| compound | symmetry | case | theory | remark | ΔEf [eV] |
|---|---|---|---|---|---|
| Sn4S6SeTe | P3m1 | V_S^{×} defect (site 5 of 6), 36-atom cell, μi = μi(pure element) | PET-OMAD-S (machine-learned potential) | doubtful: it includes the strain energy of another functional's geometry | 1.37 |